Computed values

P1 S4 Sb1 (C2221, orthorhombic) by SCAN (remark: doubtful: it includes the strain energy of another functional's geometry) => E_form -0.3 eV atom⁻¹